Compound & Symmetry & Method & Result \\
\hline
monoclinic Ga$_{2}$Cu$_{4}$Ca$_{3}$ & C2/m & r²SCAN & Cu–Ga nearest-neighbor distance 2.46 Å; Ca–Cu nearest-neighbor distance 2.87 Å \\
trigonal In$_{2}$NaCsI$_{8}$ & P$\bar{3}$ & r2SCAN+rVV10 & In–I nearest-neighbor distance 2.73 Å; Na–I nearest-neighbor distance 3.14 Å; Cs–I nearest-neighbor distance 4.29 Å \\